metathesis reaction Ni(C2H5)Cl + Zn(C2H5)2 → Ni(C2H5)2 + Zn(C2H5)Cl in the gas phase / r2SCAN-D4//ωB97X-D3(BJ) (remark: not checked against measurements) / reaction enthalpy at 298 K: -51.8 kJ/mol
the gas-phase abstraction MoH2(EtCp)2 + CH3 → MoH2(cyclo[C(CH2CH2)CHCHCHCH])(EtCp) + CH4 / PW6B95-D3(BJ)//ωB97X-D3(BJ) (remark: the same calculation in ωB97M-V missed its lab check on transition metals' reaction enthalpies) / reaction enthalpy at 298 K: -18.3 kJ/mol